## Si₃Ge (P-4m2) with a substitutional Mn concentration of 7.5×10²⁰/cm³ (2.08% of Si lattice sites), ordered alloy, neutral dopant supercell, mm2 site bonded to 2 Si and 2 Ge, cell not relaxed after doping (undoped r2SCAN lattice), no spin-orbit
HSE06 on r2SCAN geometries results
remark: not checked against measurements; another form is close in energy, and other methods may prefer it; its carriers are neither clearly free nor bound; the valence band edge is ill-defined
calculated mean position of the second-lowest majority-spin-channel impurity band within the gap with respect to the valence-band top: 0.52 eV
calculated bottom of the second-lowest majority-spin impurity band in the gap above the valence band edge: 0.32 eV
calculated E_top − E_VBM of the second-lowest majority-spin impurity band in the gap: 0.76 eV
fractional occupancy of the second-lowest impurity band in the band gap, majority spin: 3 %
fraction of the second-lowest majority-spin impurity band in the gap localized on Mn: 17 %
site-projected weight on the neighbors of Mn (second in-gap impurity band from the bottom, majority spin): 31 %